{"formula": "oxygen vacancy near the Al2O3/GaN(0001) interface", "case": "1.7 Å into the amorphous Al2O3 from interface 2, the N face, (000-1), of GaN against Al2O3, at a site bonded to 3 Al", "xc": "TASK", "remark": "one site in one model; the defect moves or rebonds away from this site; a lower structure may be missing; the same calculation in HSE06 missed its lab check", "thermodynamic charge transition level ε(+2/0) referenced to the GaN valence band maximum [eV]": 1.81}
{"formula": "nitrogen vacancy near the SiO2/GaN(1-100) interface", "case": "3.4 Å into the GaN from interface 2, at a site bonded to 4 Ga", "xc": "r2SCAN meta-GGA", "remark": "one site in one model; the same calculation in HSE06 missed its lab check", "thermodynamic charge transition level ε(+3/+1) referenced to the GaN valence band maximum [eV]": 0.00, "thermodynamic charge transition level ε(+1/0) referenced to the GaN valence band maximum [eV]": 2.28}
{"formula": "H interstitial at Si3N4/polar GaN interfaces", "case": "5.4 Å into the GaN from interface 2, the N face, (000-1), of GaN against Si3N4, bonded to 1 Ga + 1 N at charge +1, bonded to 3 Ga at charge -1", "xc": "TASK", "remark": "one site in one model; one charge is only metastable; the H stays a proton, with its electrons on the stack's own atoms; the same calculation in HSE06 missed its lab check", "thermodynamic charge transition level ε(+1/0) referenced to the GaN valence band maximum [eV]": 3.17}